First-principles data

With PBEsol, we obtain for Si at the Ge position in Ca$_3$PdGa$_3$Ge$_2$ [#157] (sublattice concentration 1/6) a substitutional energy of 0.3 eV. With MACE-MPA-0 (machine-learned potential), we obtain for Cd2MgZn3O6 [Cm] a polycrystalline transverse sound velocity of 2.369 km s⁻¹ and a Debye temperature from elastic wave velocities of 332.5 K. Calculations on a (110)-oriented Cu$_2$HfSe$_3$ surface [#12] (3.7 Å thick film) with HSE06 yield an ionization potential of 6.2 eV. With r2SCAN, we obtain for Sc$_5$Si$_2$Te$_2$ [#64] an electronic DOS in a window of about ±0.4 eV centered on the Fermi energy of 0.800 states/eV per atom. Calculations on Sc$_2$HfSiO$_7$ [#8] with WC (remark: doubtful: it includes the strain energy of another functional's geometry) yield an E$_f$ of -3.4 eV atom⁻¹. With PBEsol, we obtain for the neutral Ga vacancy (4-fold site) in VGa$_2$O$_4$ [#74] (28-atom simulation cell, with respect to the elemental phases) (remark: doubtful: this method may have relaxed the cell to another structure than the given one) an E$_f$ of -0.1 eV. Calculations on the neutral Ag vacancy (6-fold site) in Ag$_5$Pb$_2$O$_6$ [#162] (26-atom simulation cell, with respect to the elemental phases) with PET-MAD-S 1.6 (machine-learned potential) yield an E$_f$ of 0.5 eV. Calculations on a (101)-oriented Sr$_3$Al$_2$O$_6$ surface [#139] (7.4 Å thick film) with PBEsol yield a surface energy of 1.0 J/m². Calculations on a (100)-oriented KLi$_2$F$_3$ surface [#139] (9.4 Å thick film) with r2SCAN+D3(BJ) yield an ionization potential of 7.5 eV. With r2SCAN+rVV10, we obtain for the (100) surface of LaVO4 [P4/nbm] (11.5 Å film) an ionization potential of 7.3 eV. With r2SCAN, we obtain for a (110)-oriented orthorhombic IrSi surface (7.0 Å thick film) a surface energy of 2.2 J/m². Calculations on the (11-20) surface of KTlI2 [R-3m] (7.4 Å film) with LDA yield a surface energy of 0.2 J/m². Calculations on the (001) surface of Pt5Ni7 [C2/m] (5.5 Å film) with HSE06 (remark: doubtful: the cells may be in different spin or electronic states, so their differences needn't come from the stated change) yield a magnetization M of 0.8 μ_B/atom. Calculations on a (001)-oriented Hf$_5$TaRu$_6$ surface [#71] (13.6 Å thick film) with HSE06 yield a calculated energy gap of 0.0 eV. Calculations on a (110)-oriented MnRuIrGe surface [#216] (4.2 Å thick film) with PBEsol+SOC yield an electronic DOS in a window of about ±0.2 eV centered on the Fermi energy of 1.141 states/eV per atom, a maximum local spin moment of 3.592 μB and a maximum absolute site-resolved orbital moment m$_{orb}$ of 0.102 μB. Calculations on Re at the Ta position in TaB$_2$ [#164] (sublattice concentration 1/18) with rev-vdW-DF2 yield an electronic DOS in a window of about ±0.4 eV centered on the Fermi energy of 0.346 states/eV per atom. With r2SCAN+SOC, we obtain for MgLaPd2Ge2 [P-3m1] an E$_f$ of -0.8 eV atom⁻¹. With SOGGA, we obtain for Pb$_2$Sn$_6$Se$_5$S$_3$ [#8] (remark: doubtful: it includes the strain energy of another functional's geometry) an alloy formation enthalpy from the Pm parent compounds PbSn$_3$S$_4$ and PbSn$_3$Se$_4$ of 10.66 meV per atom. Calculations on Re at the Mo position in D019 MoCo$_3$ (sublattice concentration 1/6) with PBEsol yield a unit-cell parameter a of 5.035 Å, a unit-cell edge length c of 4.028 Å, a doped-site bond distance d$_{avg}$, averaged over the 12 nearest neighbours of 2.501 Å and a volume change per atom of -0.232 %. With HSE06, we obtain for BaGaTaO5 [C2/c] a calculated direct band gap of 5.132 eV. Calculations on O at the N position in Y$_2$PtN$_2$ [#139] (sublattice concentration 1/10) with r2SCAN yield an electronic DOS in a window of about ±0.4 eV centered on the Fermi energy of 0.156 states/eV per atom. Calculations on neutral H at an interstitial site in PtAgCu$_3$ [#107] (periodic cell with 25 atoms) with r2SCAN (remark: doubtful) yield an electronic DOS in a window of about ±0.4 eV centered on the Fermi energy of 0.340 states/eV per atom. With PBEsol, we obtain for a (100)-oriented ZnAl surface [#129] (9.8 Å thick film) (remark: doubtful) a WF of 4.2 eV. With HSE06, we obtain for F at the O position (site 4 of 8) in LaAlTa$_2$O$_8$ [#8] (with 12.5% fluorine) a calculated largest energy gap near the Fermi level of 4.508 eV and a calculated occupied-unoccupied gap of 0.000 eV. Calculations on Nb$_4$Au [#12] with PET-MAD-S 1.6 (machine-learned potential) yield an E$_f$ of 0.0 eV atom⁻¹. With AM05, we obtain for ordered GeSe$_{0.25}$Te$_{0.75}$ [#8] a calculated largest energy gap near the Fermi level of 0.370 eV and a calculated occupied-unoccupied gap of 0.370 eV. Calculations on B substituting for C (next to 3 Hf, 2 Nb and 1 Ta) in Hf3Ta2NbC6 [P-1] (1 in 12) with PBEsol yield a substitutional energy of 0.5 eV. Calculations on CsK$_2$OCl [#127] with PBEsol yield an electron effective mass m* of 0.38 m_e. Calculations on Y4AlS6 [C2] with LAK yield an electronic DOS in a window of about ±0.4 eV centered on the Fermi energy of 0.404 states/eV per atom. With r2SCAN, we obtain for Si at the Sn position in MgAg$_2$SnTe$_4$ [#82] (sublattice concentration 1/5) a unit-cell parameter a of 6.467 Å, a unit-cell edge length c of 12.68 Å, a doped-site bond distance d$_{avg}$, averaged over the 4 nearest neighbours of 2.546 Å and a volume change per atom of -1.457 %. Calculations on Br at the C position in Nb$_2$GaC MAX phase (sublattice concentration 1/8) with r2SCAN+SOC yield an electronic DOS in a window of about ±0.4 eV centered on the Fermi energy of 0.444 states/eV per atom. Calculations on a neutral Se-on-Te antisite defect in a sheet of Hf$_3$S$_2$SeTe$_3$ (periodic cell with 36 atoms) with HSE06 (remark: doubtful) yield an ionization potential of 5.3 eV.